Simulation summary

cubic InAg₇ (space group Fm3̄m, No. 225) by r2SCAN => bulk modulus 99 GPa
orthorhombic NiFe₇ (space group Pmmm, No. 47) by EAM (force field) => bulk modulus 164 GPa
orthorhombic Co₂WHf₃Ge₃ (space group Amm2, No. 38) by SevenNet-l3i5 (machine-learned potential) => bulk modulus 169 GPa
monoclinic InLaRb₂O₄ (space group P2/m, No. 10) by PBEsol => bulk modulus 79 GPa
tetragonal GaMn₂Ta (space group P4/mmm, No. 123) by PET-OMat-S (machine-learned potential) => bulk modulus 179 GPa
monoclinic Ga₄Bi₄Se₈TeS₃ (space group Pm, No. 6) by PET-MAD-S 1.6+D3(BJ) (machine-learned potential) => bulk modulus 33 GPa
hexagonal AlNb₄GeC₂ (space group P6̄m2, No. 187) by HSE06 => bulk modulus 201 GPa
cubic AlZnAgSc (space group F4̄3m, No. 216) by r2SCAN => bulk modulus 99 GPa
rhombohedral Ru₂Sc₄Li (space group R3̄m, No. 166) by r2SCAN => bulk modulus 91 GPa
orthorhombic NiPt₂RuMo₄ (space group Amm2, No. 38) by MACE-MPA-0 (machine-learned potential) => bulk modulus 257 GPa
Hf4CoGa3 (space group Pmm2) by PET-OMat-S (machine-learned potential) => bulk modulus 127 GPa
cubic RhCa₈ (space group Fm3̄m, No. 225) by LDA => bulk modulus 25 GPa